Calculated properties

[HSE06 ΔSCF on r2SCAN+rVV10 geometries] bare GaAs (110) substrate, Al atom (bonded to 3 C, and to As of the surface) of intact adsorbed AlEt3, surface coverage 0.74 nm⁻² (remark: not checked against measurements; partly dissociated, with a bond stretched by over 18%): aluminum 2p3/2 binding energy minus that of aluminum bonded to 3 carbon atoms in gaseous AlEt3 = -0.80 eV
[PBEsol ΔSCF on r2SCAN+rVV10 geometries] hydroxyl-covered α-Al2O3(1-102) bearing 4.1 bridging and 4.1 terminal OH per nm², surface Al atom (bonded to 5 O, and to S of the adsorbate; 1.5 Å below the adsorbate-free surface's top heavy atom) beside reacted EtSH (split into C2H5S (on Al) and H (on O)), surface coverage 0.82 nm⁻² (remark: its lab check passed, but had no case like this; other products may be lower): Al 2p3/2 core-level shift with respect to the substrate line = 0.01 eV
[PBEsol ΔSCF on r2SCAN+rVV10 geometries] uncovered (111) face of aluminum, Al atom (in CH3Al; bonded to C, and to 3 Al of the surface) of the adsorbed product of the step AlMe2* → AlMe* + Me* (earlier: AlMe3 monomer dissociates at its bond to Me), surface coverage 0.91 nm⁻² (remark: not checked against measurements; the product may have lower forms): core-level Al 2p3/2 binding-energy shift (relative to Al bonded to 3 C in gaseous AlMe3, after adding the adsorbate-free surface's work function) = -2.68 eV
[PBEsol ΔSCF on r2SCAN+rVV10 geometries] dried amorphous SiO2 surface with strained, exposed Si and a free OH density of 1.4 nm⁻², Al atom (bonded to 3 C, and to O of the surface) of intact adsorbed AlEt3, surface coverage 0.69 nm⁻² (remark: not checked against measurements; one small patch, and a learned potential made the glass; the surface is metastable, as it has a lower form; at best metastable, as a reacted form is lower): aluminum 2p3/2 binding energy minus that of aluminum bonded to 3 carbon atoms in gaseous AlEt3 = -1.32 eV